First-principles data

PBE0-D3(BJ)//ωB97X-D3(BJ) gives the gas-phase dissociative ionization e⁻ + 1,3-C4H6 → C2H3⁺ + C2H3 + 2 e⁻ (parent molecule: 1,3-butadiene) a thermochemical onset at 0 K of 13.57 eV.
r2SCAN + harmonic transition-state theory predicts that He diffusing interstitially in Cu (space group Fm-3m, #225) (remark: not checked against measurements; rough, as the barrier is comparable to kT; most of the impurity would be trapped at vacancies, so a measured diffusivity would be lower) has a log10 diffusivity (m²/s, T = 100 °C) of -7.6, a log10 diffusivity (m²/s, T = 400 °C) of -7.2, a log10 diffusivity (m²/s, T = 800 °C) of -7.0, a diffusion activation energy Q (from the slope of the Arrhenius plot at 400 °C) of 0.07 eV and a log10 D0 (D0 in m²/s, T = 400 °C) of -6.7.
ωB97M-V//ωB97X-D3(BJ) predicts that gaseous IrClBr3⁺ (singlet, cation of: tribromochloroiridium) has a ΔE(singlet → triplet) excluding zero-point energy of 0.45 eV.
HISS gives the B(Hf) defect in monoclinic HfO₂ (space group P2₁/c, #14) (total magnetization (μB): 2 for q = +1, 1 for q = 0) (remark: it has rearranged away from the named sites; the same atoms are lower as another defect; the host also self-traps holes; such values missed their lab check) a Franck-Condon photoionization energy for hole release from charge +1 of 2.49 eV.
r2SCAN+rVV10 predicts that ZrO₂ with the antipolar Pbca structure (fully relaxed cell) has a pseudocubic lattice parameter, shortest axis of 5.032 Å, an intermediate pseudocubic lattice constant of 5.083 Å and a longest pseudocubic lattice parameter of 5.260 Å.
ωB97M(2) with measured sublimation enthalpies and rev-vdW-DF2's formation energy of the solid predicts that the reaction 3 Mo(N(CH3)2)4(g) + SiCl4(g) → Mo3Si(s) + 12 CH3NCH2(g) + 4 H2(g) + 4 HCl(g) (remark: the same calculation in ωB97M-V missed its lab check) has a heat of reaction at 298 K (ΔH) of 8.68 eV.
transition-state theory on HSE06-D3(BJ)//r2SCAN+rVV10 with a CCSD(T) cluster correction gives the reaction Si2H6(g) → SiH3* + SiH3* (dissociative adsorption) at the two atoms of one dimer (bare Si and bare Si) on Si₀.₇₅Ge₀.₂₅(001) 2×1 surface with spectator H adatoms away from the reaction site (cell cross-section 2.41 nm² parallel to the surface) (remark: r2SCAN+rVV10 missed its lab check on barriers; one random arrangement of the alloy) a log10[k(800 °C)/s⁻¹], starting from the adsorbed state of 10.0 and a log10[k(1000 °C)/s⁻¹], starting from the adsorbed state of 10.4.
PBEsol on HSE06 geometries gives the model's 26 Si atoms bonded to four O in the amorphous SiO2 in a stack of SiO₂ on Si₀.₅Ge₀.₅(001) biaxially strained to the Si lattice constant (remark: atoms' shifts narrowly missed their lab check; one small model of the interface; the alloy is an ordered stand-in; the frozen core made Si's shifts 12% too large in test molecules; includes this model's interface dipole) an average initial-state binding-energy shift ΔEB of the Si 2p level from its mean in the interior of the Si₀.₅Ge₀.₅ of 1.50 eV, a minimum Si 2p binding-energy shift in the initial-state approximation, referenced to the mean line inside the Si₀.₅Ge₀.₅ of 1.02 eV and a maximum initial-state Si 2p binding energy with the mean line inside the Si₀.₅Ge₀.₅ taken as zero of 1.85 eV.